Within DFT-r2SCAN, the Ni-In compound Ni$_3$In [Pmmn] is found to have a states at the Fermi level of 0.87 per eV per atom. Within DFT-r2SCAN, rubidium cerium protactinium oxide (Rb$_4$CePa$_3$O$_{12}$) [Im-3m] is found to have a states at the Fermi level of 0.39 per eV per atom. scandium indium selenide (Sc$_2$InSe) [R3m] was studied in DFT-r2SCAN, where its states at the Fermi level equals 0.56 per eV per atom. Within DFT-r2SCAN, calcium rhodium hydride (Ca$_4$Rh$_3$H$_{12}$) [Im-3m] is found to have a states at the Fermi level of 0.13 per eV per atom. Within r2SCAN+rVV10, AgCuCdSnSe$_4$ [I-4] is found to have a states at the Fermi level of 0.003 per eV per atom. the Fe-Ni compound FeNi$_3$ [Pmmm] was studied in DFT-r2SCAN, where its states at the Fermi level equals 0.74 per eV per atom. the Ru-Pt compound Ru$_5$Pt [Amm2] was studied in DFT-r2SCAN, where its states at the Fermi level equals 0.73 per eV per atom. the Zr-Co-In compound Zr$_9$Co$_7$In$_{14}$ [Fm-3m] was studied in DFT-r2SCAN, where its states at the Fermi level equals 0.26 per eV per atom. Within DFT-r2SCAN, sodium barium palladium oxide (NaBa$_3$PdO$_6$) [R-3c] is found to have a states at the Fermi level of 0.60 per eV per atom. Within DFT-r2SCAN, the Sc-Ti-Ni compound Sc$_3$TiNi$_4$ [P4/mmm] is found to have a states at the Fermi level of 0.64 per eV per atom. the Zr-Ni-Ir-Al compound Zr$_3$NiIr$_2$Al$_3$ [P-62m] was studied in DFT-r2SCAN, where its states at the Fermi level equals 0.42 per eV per atom. yttrium iron antimonide (Y$_4$FeSb) [C2/c] was studied in DFT-r2SCAN, where its states at the Fermi level equals 0.51 per eV per atom.